First-principles data

crystal, space group, case, functional, remark, result, experiment
ferroelectric TaLiO3, "R3c, No. 161", point defect Na_i, HSE06, a lower state may be missing; a further charge may be stable; this method missed its lab check, lowest stable defect charge state 0.00 e, -
"wurtzite AlN with B on 16.7% of the cation sites, with the dopants confined to every second basal plane", -, "stress-free, Al40B8N48 cell", PBEsol, not checked against measurements, a-axis length 3.048 Å; c lattice parameter 4.839 Å, -
Ti (single atom) / free-standing pristine 1L 1H-MoTe2, -, "where it lands, in a periodic sheet of 63 atoms", HSE06+rVV10 on r2SCAN+rVV10 geometries, -, highest occupied eigenvalue aligned to the electrostatic vacuum potential on the atom's side -3.99 eV; E_LUMO − E_vac (atom side) -3.36 eV, -
vapor-phase elimination of atomic I from SiHClBrI to give SiHClBr, -, -, PBE0-D3(BJ)//ωB97X-D3(BJ), not checked against measurements, dissociation energy at 0 K 3.07 eV, -
bare C54-phase TiSi2(001), -, "reaction Ru(cymene)(chd) → Ru(cymene)* + chd* (with further changes of bonds; Ru(cymene)(chd) = (1,3-cyclohexadiene)(p-cymene)ruthenium), 1.57 nm² cell, gas at 10 Pa", transition-state theory on r2SCAN+rVV10, this method missed its lab check on sticking probabilities; a higher saddle may lie on the way; crowded by its periodic images; other bonds change too; the adsorbed molecule has a nearly broken bond; the slab has a lower form; with estimated vibrations, "log10 of the net rate per site in s⁻¹ at 150 °C, for this reaction in the absence of competing ones 4.1; log10 of the net rate per site in s⁻¹ at 250 °C, for this reaction in the absence of competing ones 4.1; log10 of the net rate per site in s⁻¹ at 350 °C, for this reaction in the absence of competing ones 4.1; log10 of the net rate per site in s⁻¹ at 450 °C, for this reaction in the absence of competing ones 4.0", -
tetragonal TiBaO3, -, point defect Ga_Ba, HSE06, the perfect host is probably unstable at 0 K, "d_min(Ga–O), q = +1 1.89 Å; magnitude of the Ga displacement from its lattice site for defect charge +1 1.33 Å; d_min(Ga–O), q = -1 2.43 Å; magnitude of the Ga displacement from its lattice site for defect charge -1 0.39 Å", -
a 5-layer stack of WS2 in AbA BcB CbC BaB AcA stacking, -, "sites lettered from the bottom, anions in capitals", HSE06-D3(BJ) on r2SCAN+rVV10 geometries, not checked against measurements, electrostatic potential difference (vacuum above minus vacuum below) -146.8 mV; out-of-plane 2D polarization (positive upward) -1.300 pC/m, -
the gas-phase reaction V(NEtMe)4 → V(NHMe)(NEtMe)3 + C2H4, -, -, PBE0-D3(BJ), -, magnitude of the imaginary frequency at the transition state 668 cm^-1; TS C-H bond distance (cleaving bond) 1.763 Å; TS N-C bond distance (cleaving bond) 1.534 Å; internuclear distance of the partially formed N-H bond in the activated complex 1.126 Å, -
Cu, Fm-3m, "(112) surface, unreconstructed, vicinal to (111)", PBEsol, not checked against measurements, surface energy per unit area 1.84 J m⁻², "Cu (Fm-3m): mean surface energy = 1.67 J/m² (solid-vapour, used for boundary data at 1065 C)"
aqueous oxidation of the Ge-Ge bond of GeH(GeH3)(SiH3)-GeH3 (a cluster model of SiGe) by peracetic acid, -, "3 further explicit waters, etchant at 1 mol/L, one-step oxidation", LC-ωPBE-D3(BJ)/SMD//B3LYP-D4, "this method missed its lab check; the change with temperature is unreliable; B3LYP-D4 and ωB97M-V disagree, so the saddle may be misplaced; ωB97M-V's barriers for Ge and SiGe are far above those from measured etch rates", common logarithm of the transition-state theory (TST) rate per bond per second in 1 molar etchant at 80 °C -15.5, -
4H-SiC, -, "point defect F_C, 4H polytype, charge 0, spin 1/2, on the quasi-cubic site of C, about Cs symmetry, nucleus: F with 1 Si at 1.65 Å, part of the defect, 2.27 Å from the atom with the most spin", DD-PBE0 on HSE06 geometries, -, isotropic part of the fluorine-19 hyperfine coupling 155 MHz; b(¹⁹F) in A∥ = a + 2b 15.6 MHz; atomic spin population (Voronoi partitioning) 0.019 electrons, -
the aqueous equilibrium [Sb(OH)4]⁻ + H4SiO4 ⇌ [Sb(H2SiO4)(OH)2(H2O)]⁻ + H2O, -, "ligand, in any protonation state: silicate", LC-ωPBE-D3(BJ)/SMD//B3LYP-D4 with no outer waters, "not checked against measurements, and ωB97M-V/SMD's mean absolute error on binding constants is 8.1 log units", log Keq at 25 °C 3.4, -
isolated neutral Sc–Sb diatomic system, -, "lowest electronic state found, positive if the Sb end is positive", scalar-relativistic r2SCAN, -, permanent dipole moment (PDM) at R = 1.2 Å -5.14 D; permanent dipole moment (PDM) at R = 1.3 Å -2.38 D; permanent dipole moment (PDM) at R = 1.4 Å -2.40 D; permanent dipole moment (PDM) at R = 1.5 Å -2.19 D; permanent dipole moment (PDM) at R = 1.6 Å -0.83 D; permanent dipole moment (PDM) at R = 1.8 Å -2.75 D, -
"slab model of the orthorhombic Pca21 ZrO2 (111) surface (free-standing, 8 cation layers)", -, "polar axis c, with 4 × (O replaced by 2 F) on each face per 46 Å² cell", r2SCAN+rVV10, not checked against measurements, "distance between cation planes 7 and 8, counting from the positively polarised side 3.250 Å", -
"O (interstitial) at a grain boundary in NiAl (CsCl prototype, asymmetric Σ75, (3 -4 0)/(2 -11 10), 52.2°)", -, "site ranked 3 of 141 from the most stable by a learned potential, 0.81 solute atoms per nm²", r2SCAN, not checked against measurements; may depend on the cell's size, E(segregated) − E(most stable site in bulk NiAl) -2.01 eV, -
4-layer stack of InSe in AbbA BccB CbbC BaaB stacking, -, "sites lettered from the bottom, anions in capitals", rev-vdW-DF2 with spin-orbit coupling, not checked against measurements, layer 1 contribution to the CBM (layers counted from the bottom) 22 %; layer 2 contribution to the CBM (layers counted from the bottom) 27 %; layer 3 contribution to the CBM (layers counted from the bottom) 26 %; layer 4 contribution to the CBM (layers counted from the bottom) 24 %, -